First-principles data

PET-OMat-S (machine-learned potential) run on Pt₈Ga (space group I4/mmm, No. 139) finished: ΔH_f = -0.19 eV/atom
MACE-MPA-0 (machine-learned potential) run on MgSnO₃ (space group R3̄c, No. 167) finished: ΔH_f = -2.14 eV/atom
revTPSS run on HfMoP (space group P6̄2m, No. 189) finished: ΔH_f = -1.06 eV/atom
r²SCAN run on PbSi₆C₇ (space group I4̄m2, No. 119) finished: ΔH_f = -0.02 eV/atom
LDA run on A-type Y2O3 (space group P-3m1) finished: ΔH_f = -3.91 eV/atom; vs measured: Y2O3 (C): formation enthalpy = -1905.3 kJ/mol (298 K)
PET-OMat-S (machine-learned potential) run on Ca2RuRhGe2 (space group P-4m2) finished: ΔH_f = -0.65 eV/atom
WC run on LaNbO₄ (space group Cmc2₁, No. 36) (remark: doubtful: it includes the strain energy of another functional's geometry) finished: ΔH_f = -3.23 eV/atom
HSE run on CoNi2Cu (space group R-3m) finished: ΔH_f = 0.01 eV/atom
GGA-PBEsol run on TlNbO₄ (space group P2/c, No. 13) finished: ΔH_f = -1.90 eV/atom
LDA run on VW₂B₂ (space group P4/mbm, No. 127) finished: ΔH_f = -0.56 eV/atom
vdW-DF3-opt1 run on CsCaLaBr₆ (space group P312, No. 149) (remark: doubtful: it relaxed to a cell whose proportions differ from the given one's by over 8%) finished: ΔH_f = -2.27 eV/atom
TM run on Hf₂MoN (space group Immm, No. 71) (remark: doubtful: it includes the strain energy of another functional's geometry) finished: ΔH_f = -0.68 eV/atom
GGA-PBEsol run on LaInAlGe₂ (space group P3m1, No. 156) finished: ΔH_f = -0.41 eV/atom
GGA-PBEsol run on MgCd₂PClI₂ (space group Pm, No. 6) finished: ΔH_f = -0.77 eV/atom
HSE run on PdInBi (space group P6₃mc, No. 186) finished: ΔH_f = -0.34 eV/atom
HSE run on TiNbCuAl3 (space group R3m) finished: ΔH_f = -0.44 eV/atom